Cd₂MgSb₆ in I4₁22 by r2SCAN+rVV10 => modulus of rigidity 15 GPa, modulus of elasticity 40 GPa
Y2NiB10 in Pbam by r2SCAN => frequency of the highest optical mode at q = 0 neglecting LO–TO splitting 1246 cm-1, minimum optical vibrational frequency 90 cm-1, root-mean-square vibrational frequency 633 cm-1
Hg2CdZnSeS3 in P1 by r2SCAN+rVV10 => modulus of rigidity 18 GPa, modulus of elasticity 49 GPa
HgAsP in I2₁2₁2₁ by r2SCAN => magnetization M 0.00 μB per atom